First-principles data

Q: What does PET-OMat-S (machine-learned potential) give for ScMo2AlIn3 (space group Cmmm) (Cmmm-type order, 50% pairs of dissimilar atoms)?
A: The B0 is 115 GPa.